## ZnCdMg2O4 (Pm)
DFT-r2SCAN results
electron effective mass: 0.28 m₀

## NbSe2Cl2, isolated sheet
DFT-HSE06 results
electron effective mass: 1.30 m₀

## C14H14Cl2HgN2O (P-1)
DFT (LDA) results
remark: doubtful
electron effective mass: 2.88 m₀

## C10H6As4Se4 (Fmmm)
r2SCAN+D3(BJ) results
electron effective mass: 0.42 m₀

## 10H-ZnS (P6_3mc), +1.5% [11-20]/[1-100] shear strain
DFT-r2SCAN results
electron effective mass: 0.20 m₀
measured: unstrained ZnS (hexagonal (C6v)): electron mass = 0.28 m_e (single crystal)

## CH4N2Se (P-42_1m)
HSE12s results
electron effective mass: 1.66 m₀

## Zn4S2SeTe (P3m1), [0001] axis strained uniaxially by -1%
DFT-PBEsol results
electron effective mass: 0.13 m₀

## MgSiO3 (P2_1/c), (100) plane strained biaxially by +3%
r2SCAN+D3(BJ) results
electron effective mass: 0.44 m₀

## CH4N2S (P-42_1m)
rVV10 results
electron effective mass: 1.74 m₀

## Sc2S2Te (P-3m1)
SOGGA results
electron effective mass: 0.79 m₀

## β-V2Mg2O7, (001) plane strained biaxially by +3%
r2SCAN+D3(BJ) results
remark: doubtful
electron effective mass: 6.15 m₀

## cubic spinel Ge3N4, (110) plane strained biaxially by -2.4%
AK13 results
electron effective mass: 0.32 m₀

## β-tetrathiafulvalene (C6H4S4), pressure: 1.5 GPa
r2SCAN+rVV10 results
remark: doubtful
electron effective mass: 2.36 m₀

## Li2Ba2SbBi (P-6m2), +1.5% shear strain between [0001] and [11-20]
DFT (LDA) results
remark: doubtful
electron effective mass: 0.30 m₀

## C4H10Cl2N10Zn (C2/c), (001) plane strained biaxially by +2.4%
rVV10 results
remark: doubtful: two programs disagree under rVV10
electron effective mass: 6.92 m₀

## SnMgO2 (Pmmn)
PBEsol+D3 results
electron effective mass: 0.50 m₀